First-principles data

Zn5MgO6 [P-3m1, No. 164] | PBE | elastic constant C13 102.0 GPa | elastic constant C33 279.6 GPa | elastic constant C44 55.81 GPa | Poisson's ratio (Hill average) 0.321
MoTiN2 [P-6m2, No. 187] | PBEsol | elastic constant C13 147.4 GPa | elastic constant C33 767.7 GPa | elastic constant C44 223.4 GPa
Ag2Li [P-3m1, No. 164] | PBEsol | elastic constant C13 37.59 GPa | elastic constant C33 125.3 GPa | elastic constant C44 21.17 GPa